First-principles data

NaAgAl2S2Te2 [C2]; LDA; CBM effective mass 0.21 m₀
cubic Pt6MgAl [Fm-3m]; EAM (force field) (remark: without LO-TO splitting); highest optical phonon frequency at Γ 405 cm-1